DFT results

Task: estimate the r²SCAN+rVV10 result for RbTlPdBr4 (Pmmm).
Answer: shortest Pd–Br distance 2.46 Å, shortest Tl–Br distance 3.40 Å and shortest Rb–Br distance 3.45 Å

Task: estimate the r2SCAN result for Pt3Cu2Ag (P-3m1).
Answer: shortest Pt–Cu distance 2.63 Å and minimum Ag–Ag interatomic distance 2.75 Å

Task: estimate the r2SCAN result for Ba2CuZnSn2 (P-6m2).
Answer: shortest Cu–Sn distance 2.66 Å, shortest Zn–Sn distance 2.66 Å and shortest Ba–Cu distance 3.62 Å

Q: What does r2SCAN give for ordered Ba0.5Sr0.25Ca0.25 (F-43m)?
A: The minimum Ba–Ba interatomic distance is 4.17 Å, the shortest Ba–Ca distance is 4.17 Å and the shortest Ba–Sr distance is 4.17 Å.

Task: estimate the r2SCAN result for Co4Ni4Rh (I4/mmm).
Answer: minimum Ni–Ni interatomic distance 2.42 Å, minimum Co–Co interatomic distance 2.44 Å and shortest Ni–Rh distance 2.52 Å

Q: What does r2SCAN give for CuInZrSe3 (P21/m)?
A: The shortest Cu–Se distance is 2.42 Å, the shortest Zr–Se distance is 2.63 Å and the shortest In–Se distance is 3.23 Å.

Task: estimate the r2SCAN result for Ag7RhF12 (R-3).
Answer: shortest Rh–F distance 1.96 Å and shortest Ag–F distance 2.15 Å

Task: estimate the r²SCAN+rVV10 result for C13H11N3O3 (Pc).
Answer: minimum C–C interatomic distance 1.37 Å